Simulation summary

r²SCAN molecular dynamics predicts that one impact of a neutral 25 eV Cl atom on clean Mo(110) surface (impact along the surface normal, target point offset 0.1 Å from the highest Mo, initial lateral distances 0.10 Å to top Mo and 1.47 Å to subsurface Mo (2.1 Å deep), substrate temperature 0 K, depths referenced to the highest host atom, positive inward) (remark: one trajectory, not a mean) has a PE gain (t = 38.1 fs) of 4.04 eV, a PE gain (t = 79.6 fs) of 13.02 eV and a PE gain (t = 376.3 fs) of 8.52 eV.